Simulation summary

optB86b-vdW predicts that the (110) face of TiWSi4 (F222) (film thickness 8.0 Å) has a theoretical band gap of 0.00 eV. DFT-PBEsol predicts that BaSrTe4O12 (Amm2) has an electron effective mass m* of 1.10 m0.